DFT results

Crystal, Space group, Case, Method, "Defect's formation energy in mid-gap, under the growth that favours it [eV]", "Defect's formation energy in mid-gap on its cheapest site, under the growth that favours it [eV]"
BeZnSi2As4, I-4, Ni on Si's site, "the study of a defect (r²SCAN, against HSE06's band edges)", 1.56, 1.56